With PBEsol, we obtain for Pb₄S₂Se₃Zn in I4̄m2 (remark: doubtful: the gap is so narrow that the bands may be crossed or inverted) a calculated smallest direct gap of 0.504 eV.
Calculations on I₄KSb in C2/m (+0.75% biaxial strain parallel to (100)) with LDA yield a calculated smallest direct gap of 1.508 eV.
With HSE06, we obtain for ordered Mg₀.₂₅Hg₀.₇₅S₀.₅Se₀.₅ in R3m (using the MgCd₃S₂Se₂ cell parameters) a calculated smallest direct gap of 0.484 eV.
Calculations on C₁₃H₁₁Br₂N₂Sb in Cm (+1.6% biaxial strain parallel to (001)) with evGW@r2SCAN yield a calculated smallest direct gap of 4.969 eV.
With LDA, we obtain for ordered TiRhAs₀.₂₅P₀.₇₅ in P4̄3m a calculated smallest direct gap of 0.778 eV.
Calculations on Cd₄HgS₆Zn in P3m1 with HSE06 yield a calculated smallest direct gap of 1.748 eV.
With evGW@r2SCAN, we obtain for Ga4AlBAs6 in P3m1 a calculated smallest direct gap of 0.766 eV.
With HSE06, we obtain for C₆CoCu₃N₆ in P3̄1m a calculated smallest direct gap of 4.313 eV.
With M08-SO, we obtain for AgTaO3 in C2/m (at 1.5 GPa) a calculated smallest direct gap of 6.505 eV.
With HSE06, we obtain for In4Al2Sb3As3 in P-4m2 (-2.4% biaxial strain in the (001) plane) a calculated smallest direct gap of 0.398 eV and a median energy of the optical transitions of 4.064 eV.
With HSE06, we obtain for AsGeHK₂ in P2₁/m (using the Rb₂AsGeH cell parameters) a calculated smallest direct gap of 0.902 eV.
With HSE06, we obtain for Cu₂NaS₄Sb in I4̄2m a calculated smallest direct gap of 1.416 eV.